| formula | symmetry | case | method | remark | result |
|---|---|---|---|---|---|
| ZnInGa | C2/m, No. 12 | - | PET-OMAD-S (machine-learned potential) | - | shear modulus (Hill average) 14.50 GPa; Young's modulus (Hill average) 40.00 GPa; Poisson's ratio (Hill average) 0.379; longitudinal speed of sound in a polycrystal 3.234 km/s; transverse speed of sound in a polycrystal 1.426 km/s; elastic Debye temperature 178.3 K |
| Hf₄CuZn₃ | P4/mmm, No. 123 | - | r²SCAN | - | lattice constant a 3.256 Å; lattice constant c 13.14 Å; density 11.61 g/cm³; mean distance to the nearest neighbour 2.822 Å; shortest distance between two atoms 2.798 Å |
| Y2CuSe | R-3m | - | r²SCAN | - | density of states within about 0.4 eV of the Fermi level 0.696 states/eV per atom |
| Nb₂TaAu₂ | Fmmm, No. 69 | - | HSE12 | - | volume 17.5 Å³ per atom |
| PbSbO₂I | - | slab model of the (110) surface, ≈11-Å-thick layer with the outermost I substituted by Br, indices in the ordered crystal's lattice basis | r²SCAN | - | calculated band gap 2.76 eV |
| Ca₂Ir₄ZnGa₃ | P-4m2, No. 115 | neutral zinc on the calcium site (Zn_{Ca}), 30-atom supercell, referenced to the pure elements | PET-OMat-S (machine-learned potential) | - | defect formation energy 2.62 eV |
| V₃Mo₂ | R-3m, No. 166 | (11-20) slab, t_film = 8.5 Å | DFT-LDA | - | calculated band gap 0.00 eV |
| MoPt5Cu4 | P4/mmm | (101) surface, 5.4 Å film | r2SCAN+D3(BJ)+SOC | doubtful: it includes the strain energy of another functional's geometry | surface energy 2.53 J/m² |
| WMo₁₄Al | P4/mmm, No. 123 | neutral molybdenum vacancy (V_{Mo}) (site 1 of 5), 32-atom simulation cell | GGA-PBEsol | - | density of states within about 0.4 eV of the Fermi level 0.737 states/eV per atom |
| RhAuGa3 | C2/m | - | GGA-PBEsol | - | calculated band gap 0.00 eV |
| FeBi₂HfO₆ | P2₁/c, No. 14 | - | HSE | - | calculated band gap 2.89 eV |
| Ti4RuCoCu2 | P4mm | (110) surface, 8.6 Å film | PET-OMat-S (machine-learned potential) | - | surface energy 1.78 J/m² |
| Y₂PtAg | P4/mmm, No. 123 | (110) slab, t_film = 9.9 Å | WC | - | work function 2.67 eV |
| LaScPd₂Ga₂ | P-3m1, No. 164 | - | BLYP | doubtful: it includes the strain energy of another functional's geometry | energy of formation -0.82 eV per atom |
| Rb3CoH6 | Fm-3m | (110) surface, 11.9 Å film | HSE | - | distance between the film's outermost nuclei 10.89 Å; shortest distance between two atoms 1.537 Å |
| NbMo₂ | Fd-3m, No. 227 | - | PET-OMat-S (machine-learned potential) | - | bulk modulus 209 GPa |